Simulation summary

crystal, space group, theory, photon energy hν at the 1 per micron onset of direct absorption [eV], calculated absorption onset energy minus bandgap [eV], photon energy hν at the 10 per micron onset of direct absorption [eV], α_direct at λ = 589 nm [per μm], limiting efficiency of a 0.5-micrometre-thick solar cell based on the direct absorption spectrum [%]
K3IBrCl, #11, r2SCAN+rVV10 shifted to the HSE06 gap, 5.37, 0.23, 6.19, 0.00, 0.0
C5H11NNiO7S, #4, r2SCAN+rVV10 shifted to the HSE06 gap, 4.98, 0.03, 6.07, 0.00, 0.0